Calculated properties

crystal, symmetry, system, functional, remark, result
"Co(CO)3(NO) adsorbed on (100)-oriented, Co/Si-terminated CoSi after prior adsorption of 6.8 Cl atoms per nm²", -, A = 1.17 nm², optB88-vdW//rev-vdW-DF2, "a rough estimate, and no saddle; the path's top lies elsewhere", "energy barrier for the molecule to penetrate the adlayer, relative to the gas phase 0.73 eV"
CH3C(CH3)NCHCH/NiAl(100) (Al-terminated), -, -, rev-vdW-DF2, -, "net Bader charge of the adsorbate -2.18 e; work-function difference between the surface with and without the adsorbate, one adsorbate per 1.0 nm² -0.98 eV; maximum harmonic vibrational wavenumber of the adsorbate 3038 1/cm"
the reaction Ir(EtCp)(cod)* + O* → Ir(cyclo[CCH2CH2CHCHCH2CH2CH])(EtCp)* + OH* on Ir(211) precovered with 7.7 O per nm², -, "1.82 nm² cell, cod: 1,5-cyclooctadiene", rev-vdW-DF2, -, "C-H bond length in the transition state (breaking bond) 1.54 angstrom; H-O separation at the saddle point for the nascent bond 1.10 angstrom; ν‡ (magnitude of the imaginary frequency, fixed slab) 501 1/cm; net Bader charge on the adsorbate in the activated complex 0.21 e; E_ZPE(TS) − E_ZPE(IS) -0.16 eV"
(111)-oriented SrTiO3/BaZrO3 perovskite superlattice, -, "period of 2 + 2 cation planes, relaxed to zero stress", DFT-LDA, not checked against measurements, formation energy relative to 0.5 perovskite SrTiO3 + 0.5 perovskite BaZrO3 153.8 meV per formula unit
gas-phase dissociative ionization e⁻ + NbF5(NMe3) → NbF5 + NMe3⁺ + 2 e⁻, -, -, PBE0-D3(BJ)//ωB97X-D3(BJ), not checked against measurements, thermodynamic threshold (T = 0 K) 8.76 eV
CH3CH2CH2C/Rh(100), -, -, rev-vdW-DF2, -, minimum adsorbate–surface C–Rh distance 2.10 angstrom; longest intra-adsorbate C-C bond length 1.54 angstrom
excess Co atom dissolved in OSG (SiCOH) with 1 methyl : 3 Si, -, "net charge +1, Fermi energy at midgap, cell average over ground-state sites", r2SCAN meta-GGA, not checked against measurements; the glass is a bond-switching model, formation energy in the Co-rich limit (bulk Co reference) 2.76 eV; dissolution energy with respect to a free Co atom -1.87 eV
amorphous Ga-Zn-O with Ga:Zn = 1:1, -, "O atom (bonded to 2 Ga and 2 Zn; 3.35 Å from the defect) at an O vacancy holding one H (charge +1; as H on metal; the missing O was bonded to 2 Ga and 1 Zn; nearest metals Ga at 1.6 Å, Ga at 2.0 Å, Zn at 2.5 Å, Zn at 3.1 Å and Zn at 3.3 Å)", HSE06 on r²SCAN geometries, such values missed their lab check; a learned potential made the glass, NQCC C_Q for ¹⁷O 4.00 MHz
a-InGaZnO (In:Ga:Zn = 2:1:3), -, "O atom (bonded to 1 In and 2 Zn; 3.08 Å from the defect) at an O vacancy with one H 3.7 Å away (charge +1; as H on metal; the missing O was bonded to 3 In and 2 Zn; the metals nearest to the vacant site are Zn at 2.2 Å, In at 2.2 Å, In at 2.3 Å, In at 2.5 Å and Zn at 2.5 Å)", r2SCAN meta-GGA, such values missed their lab check; a learned potential made the glass, NQCC C_Q for ¹⁷O 3.24 MHz; asymmetry parameter of the nuclear quadrupole interaction 0.80
"SiHBr(ads) → SiH(ads) + Br(ads) on HfSi(210) (Si termination, b < c < a setting)", -, -, RPBE//rev-vdW-DF2, -, activation energy (Ea) relative to the adsorbed reactant state 0.04 eV
gas-phase reaction of MoI4 with CH4 giving the oxidative-addition product MoH(CH3)I4, -, -, CCSD(T)//ωB97X-D3(BJ), the same calculation in ωB97M-V missed its lab check on transition metals' reaction enthalpies, H(products) − H(reactants) at 298 K 176.8 kJ/mol
cubic yttrium oxide, -, "F–Zr complex (F_{O}–Zr_{Y}), charge -1, spin 1/2, on the Y site with 6 O at a mean 2.28 Å, about C1 symmetry, nucleus: Zr with 5 O at 2.07 to 2.44 Å, part of the defect, 3.94 Å from the atom with the most spin", PBEsol on HSE06 geometries, not checked against measurements, ⁹¹Zr nuclear quadrupole coupling constant (NQCC) -70.4 MHz
"Pca2₁ ZrO2 with 6.25% In on cation sites, compensated by vacancies on 1.56% of O sites", -, "(111) layer under equibiaxial strain of +2%, one Zr30In2O63 special quasi-random cell, domain-wall-free switching with interchange of spacer and polar sublayers", DFT (PBEsol), not checked against measurements, "ferroelectric switching energy barrier 25.1 meV per formula unit; energy of the switched state relative to the initial state, with the dopant sites unchanged 6.4 meV per formula unit; ferroelectric polarization Ps along c, half of the total reversal 2P_s 44.8 μC cm⁻²"
"Sc-doped m-HfO2 (P21/c), 6.25 cat% Sc, with 1.56% compensating O vacancies", -, "epitaxially strained to the (001) plane of the polar phase at +1% biaxial strain, in its own lowest-energy orientation, single Hf30Sc2O63 SQS", DFT (PBEsol), not checked against measurements, energy relative to the polar orthorhombic Pca2_1 film -57.9 meV per formula unit
clean Ag(111), -, "ordered monolayer of the carboxylic acid C7H5F9O2 (R-COOH → RCOO* + ½ H2, R = 1H,1H,2H,2H-perfluorohexyl), packing density 3.47 molecules/nm², 1 per supercell", BEEF-vdW on rev-vdW-DF2 geometries, this kind of calculation missed its lab check; such changes were mostly too negative, overlayer-induced change in work function ΔW 1.62 eV
Bi3SbTe6, R-3m, "interstitial Zn, an ordered alloy", HSE06 hybrid DFT, -, nearest-neighbor Zn-Te distance (charge state +2) 2.57 angstrom; nearest-neighbor Zn-Sb distance (charge state 0) 2.63 angstrom
Al(CH3CH(CH2)CH3)2Cp adsorbed on Al/Ru-terminated RuAl(110), -, -, detailed balance with unit sticking on r²SCAN+rVV10//rev-vdW-DF2, "the same calculation in rev-vdW-DF2 missed its lab check on binding energies; an adsorbate's ring lies on the surface, and has nearly left its metal; the slab's lower magnetic state isn't used", log10(k_des/s⁻¹) at 200 °C -20.5; log10(k_des/s⁻¹) at 300 °C -13.2; log10(k_des/s⁻¹) at 400 °C -8.0
gas-phase dissociative ionization e⁻ + MnCp(CO)2(NCMe) → MnCp(CO)2⁺ + MeCN + 2 e⁻, -, NCMe: acetonitrile, ωB97M-V//ωB97X-D3(BJ), not checked against measurements; a ground state's spin is unsure, thermodynamic threshold (T = 0 K) 7.59 eV
reaction of HF with Hf(OH)3(NH2) in water to give NH3 and HfF(OH)3, -, "un-ionized molecules at 1 M in pure water, without explicit solvation", r²SCAN-D4/SMD//B3LYP-D4, checked against only a few measurements; the continuum hydrates HF too weakly, reaction free energy at 25 °C -129.6 kJ/mol
reaction SiCl* → Cl* + Si* on Si-terminated tetragonal WSi2(112) precovered with 14.5 Si per nm², -, A = 1.24 nm², rev-vdW-DF2, not checked against measurements; the surface itself rearranges; the layer rearranges into a lower form than its reference; the search may have missed a lower arrangement of the layer, ΔrE for separately adsorbed species -0.18 eV
amorphous In-Ga-Zn oxide (In:Ga:Zn = 1:4:1), -, "In atom (neighbours O at 2.00, 2.05, 2.12, 2.13 and 2.56 Å; nearest metal Ga at 3.17 Å; 4.63 Å from the defect) at an O vacancy (charge +1; the missing O was bonded to 3 Ga; nearest metals Ga at 1.8 Å, Ga at 2.1 Å, Ga at 3.0 Å, Zn at 3.1 Å and Ga at 3.5 Å)", LAK on r²SCAN geometries, not checked against measurements; a learned potential made the glass; the isotropic part lacks core polarization; this form is never the stable one in HSE06, a_iso(¹¹⁵In) 173 MHz; principal hyperfine parameter Aii of ¹¹⁵In (smallest in magnitude) 172 MHz; principal value of A(¹¹⁵In) with the second-largest magnitude 172 MHz; ¹¹⁵In hyperfine interaction along the principal axis of strongest coupling 177 MHz
the aqueous oxidation of the Si-Si bond of Si(SiH3)3-SiH3 (a cluster model of silicon) by H2O2 with HF, -, "3 further explicit waters, etchant at 1 mol/L, its parts already together, an alternative to the lowest path found, one-step oxidation", PBE0-D3(BJ)/SMD//B3LYP-D4, this method missed its lab check, maximum Gibbs energy rise from the reactants or any minimum to a later transition state at 25 °C 107.3 kJ/mol
the aqueous cleavage of the Al-O bond of Al(OH)F(H2O)-OAl(OH)2(H2O) (a cluster model of Al2O3) by HCl, -, "3 further explicit waters, etchant at 1 mol/L, its parts already together, a path on which the metal first binds the new group", ωB97M-V/C-PCM//B3LYP-D4, "this method missed its lab check; includes the metal's uptake of water; the metal may hold too few waters; forms with a further bridge, which can be much lower, were left out", ΔG(isolated reactants → transition state 2) for cleavage of the Al–O bond at 25 °C -24.0 kJ/mol
cobalt disilicide (CoSi2), "Fm-3m, cubic", "one H atom captured by the Si monovacancy, H adjacent to 1 Si and 2 Co", r2SCAN meta-GGA, -, H Bader charge -0.42 e; hydrogen atomic volume V from Bader partitioning 5.2 Å³
amorphous SiO2 with 4.1 F per nm², -, "N atom (bonded to 2 H and C, and to Si of the surface) of intact adsorbed BuNH2, coverage 0.69 per nm²", r²SCAN ΔSCF on r²SCAN+rVV10 geometries, "its lab check passed, but had no case like this; one small patch, and a learned potential made the glass; the surface is metastable, as it has a lower form", "N 1s binding energy (referenced to the vacuum level of the adsorbate-free surface, calibrated to one measured line) 407.30 eV"
amorphous In-Ga-O with In:Ga = 3:1, -, "O atom (bonded to 3 In; 3.82 Å from the defect) at interstitial H (charge -1; as H on metal; nearest metals In at 1.8 Å, In at 1.9 Å, In at 3.0 Å, In at 3.1 Å and In at 3.1 Å)", r2SCAN meta-GGA, "not checked against measurements; a learned potential made the glass; usually not the lowest form at this charge; without the cell's charged background, about 0.2 eV higher per unit of positive charge; with the core hole its sign may differ", initial-state chemical shift of the O 1s binding energy from its mean in the defect-free film -0.76 eV; initial-state chemical shift of the O 1s XPS binding energy from the same atom's defect-free value -0.35 eV
freestanding (111)-oriented brookite (Pbca) TiO2 film 4 cation layers thick, -, "indices for (a, b, c) = (9.2, 5.4, 5.1) Å, 7 H2O(ads) per 74 Å² on each side", r²SCAN+rVV10, not checked against measurements; some molecules are loosely bound and turn easily; sensitive to the arrangement of H; the k-mesh can miss a band edge, ionisation energy I (mean of top and bottom faces) 7.01 eV; EA (average of both surfaces) 4.14 eV; calculated energy band gap (counting any surface states) 2.9 eV
the aqueous oxidation of the Ge-Ge bond of Ge(OH)F2-GeH3 (a cluster model of germanium) by H2O2, -, "3 further explicit waters, etchant at 1 mol/L, multistep oxidation", ωB97M-V/SMD//B3LYP-D4, this method missed its lab check, "G(reactant complex) − G(separated reactants) at 25 °C 28.3 kJ/mol; ΔG‡(TS1) vs. separated reactants, Ge-O forms, Ge-Ge breaks, 2 H transfers, 25 °C 69.2 kJ/mol; Gibbs energy of the first intermediate relative to the separated reactants (with the bond broken and nothing in its place, 25 °C) 35.3 kJ/mol; G_rel of Int2 (bond cleaved without replacement, T = 25 °C, isolated reactants as zero) 24.7 kJ/mol; Gibbs energy of the third transition state relative to the separated reactants (Ge-O forms, O-O breaks and 3 H transfers, 25 °C) 111.1 kJ/mol; relative free energy of the product complex (PC) at 25 °C, with the sum of the isolated reactants set to zero -343.4 kJ/mol"
a-InGaZnO (In:Ga:Zn = 1:2:1), -, "O atom (bonded to 1 In, 2 Ga and 1 Zn; 3.63 Å from the defect) at interstitial H (charge +1; as a hydroxyl; nearest metals Ga at 2.5 Å, Ga at 2.5 Å, Zn at 2.9 Å, In at 3.0 Å and In at 4.0 Å)", LAK on r²SCAN geometries, such values missed their lab check; a learned potential made the glass; includes a lasting rearrangement of the glass, NQCC C_Q for ¹⁷O -2.86 MHz
N substituting for O near the SiO2/Al0.25Ga0.75N interfaces on both polar faces, -, "N-face (000-1) Al0.25Ga0.75N/a-SiO2 interface 2, site 1.2 Å into the SiO2, bonded to 2 Si", HSE06 hybrid DFT, one site in one model; shallow levels aren't counted; includes a wider rearrangement of the stack, lowest-energy charge state with the Fermi level at the Al0.25Ga0.75N valence band edge 2 e; equilibrium charge state with EF at the conduction band edge of Al0.25Ga0.75N -1 e
adsorbed Ti atom on free-standing monolayer 2H-WSe2 under 2% biaxial compressive strain, -, -, dielectric-dependent range-separated hybrid r²SCAN, the same atoms are lower as another defect; a charge is only barely stable; such values missed their lab check, acceptor ionization energy (0/-1) 2.59 eV; (0/-1) charge transition level below the CBM 0.08 eV; vacuum-aligned ε(0/-1) -3.11 eV
In-for-P substitution near the interface of Al2O3 with In-terminated InP(001), -, "7.8 Å into the InP from interface 2, the lower cation-terminated (001) face of InP against Al2O3, at a site bonded to 4 In", HSE06 hybrid DFT, one site in one model; a metastable level; includes a wider rearrangement of the stack; this method missed its lab check, "Et − Ev (+3/+2), InP 0.09 eV; (+3/+2) charge transition level below the CBM of InP 1.23 eV; Et − Ev (+3/+2), a-Al2O3 1.33 eV; Ec − E(+3/+2), amorphous Al2O3 4.11 eV"